Calculated properties

ScPdBi (space group P63/mmc, no. 194); r2SCAN; density 9.40 g/cm3; cohesion energy 4.07 eV/atom; N(E_F) 0.314 per eV per atom
Sr2ZnMoO6 (space group I4/m, no. 87); r2SCAN; density 5.79 g/cm3; energy above the convex hull of competing phases 2 meV/atom; cohesion energy 5.35 eV/atom
MgCoZn (space group Imma); r2SCAN; density 5.70 g/cm3; energy above the convex hull of competing phases -2 meV/atom; cohesion energy 2.72 eV/atom; N(E_F) 0.36 per eV per atom
MnN (manganese mononitride) (space group F-43m, no. 216); r2SCAN+rVV10; density 5.27 g/cm3; energy above the convex hull of competing phases 173 meV/atom; cohesion energy 4.62 eV/atom; N(E_F) 0.70 per eV per atom
Th5PSe4 (space group I4/m, no. 87); r2SCAN; density 9.60 g/cm3; energy above the convex hull of competing phases 5 meV/atom; cohesion energy 6.07 eV/atom; N(E_F) 0.67 per eV per atom
Cs3Ca2I2Br5 (space group I4/mmm, no. 139); r2SCAN; density 3.77 g/cm3; energy above the convex hull of competing phases -2 meV/atom; cohesion energy 3.42 eV/atom
Ca3CoMnO6 (space group C2/c, no. 15); r2SCAN+U; density 4.32 g/cm3; energy above the convex hull of competing phases -31 meV/atom
Bi2Ge3Se6 (space group R3m); optB86b-vdW; density 6.54 g/cm3; energy above the convex hull of competing phases 46 meV/atom; N(E_F) 0.19 per eV per atom
Ag2MgSnSe4 (space group P-42m); r2SCAN; density 5.11 g/cm3; energy above the convex hull of competing phases 18 meV/atom; cohesion energy 3.18 eV/atom
NaLi2AsO4 (space group Pmn21, no. 31); r2SCAN; density 3.21 g/cm3; energy above the convex hull of competing phases -9 meV/atom; cohesion energy 4.33 eV/atom
AcNbO4 (space group I41/a, no. 88); r2SCAN; density 6.94 g/cm3; energy above the convex hull of competing phases -105 meV/atom; cohesion energy 6.98 eV/atom
W2Cr (space group Cmcm, no. 63); r2SCAN; density 16.04 g/cm3; energy above the convex hull of competing phases 144 meV/atom; cohesion energy 6.33 eV/atom; N(E_F) 0.44 per eV per atom
FeAl (iron monoaluminide) (space group P4/mmm, no. 123); r2SCAN; density 5.44 g/cm3; energy above the convex hull of competing phases 56 meV/atom; cohesion energy 4.33 eV/atom; N(E_F) 0.50 per eV per atom [experimental value: FeAl (Pm-3m): density = 5.56 g/cm³]
La2Mo4O15 (space group P-1, no. 2), spin-unpolarized; r2SCAN; density 4.50 g/cm3; cohesion energy 6.08 eV/atom
Sm3Rh2Ge3 (space group Cmcm, no. 63); r2SCAN; density 8.64 g/cm3; energy above the convex hull of competing phases 10 meV/atom; N(E_F) 0.50 per eV per atom
YNiAl (space group P-62m); r2SCAN; density 5.35 g/cm3; energy above the convex hull of competing phases 8 meV/atom; cohesion energy 4.71 eV/atom; N(E_F) 0.78 per eV per atom
SiAs (silicon arsenide) (space group R3m, no. 160); r2SCAN; density 3.58 g/cm3; energy above the convex hull of competing phases 16 meV/atom; cohesion energy 3.88 eV/atom [experimental value: SiAs (C2/m): density = 3.76 g/cm³]
GeSiON2 (space group Cm, no. 8); r2SCAN; density 3.78 g/cm3; energy above the convex hull of competing phases 51 meV/atom; cohesion energy 5.43 eV/atom
Pr5Sn3 (space group P63/mcm, no. 193); r2SCAN; density 6.67 g/cm3; energy above the convex hull of competing phases -23 meV/atom; N(E_F) 0.72 per eV per atom
Ga2SiSe (space group I-42d, no. 122); r2SCAN; density 4.42 g/cm3; energy above the convex hull of competing phases 37 meV/atom; cohesion energy 3.53 eV/atom
SrGa2 (strontium digallide) (space group P6/mmm, no. 191); r2SCAN; density 4.90 g/cm3; cohesion energy 3.09 eV/atom; N(E_F) 0.385 per eV per atom
SrSiO3 (strontium metasilicate) (space group C2/c, no. 15); r2SCAN; density 3.94 g/cm3; cohesion energy 6.19 eV/atom [experimental value: SrSiO3 (hexagonal SrSiO3): density = 3.65 g/cm³ (single crystal)]
Sc2(SeO3)3 (scandium selenite) (space group P63/m, no. 176); r2SCAN; density 3.51 g/cm3; energy above the convex hull of competing phases -32 meV/atom; cohesion energy 4.88 eV/atom
CuPS (space group Pbcn, no. 60); r2SCAN; density 4.05 g/cm3; energy above the convex hull of competing phases 4 meV/atom; cohesion energy 3.71 eV/atom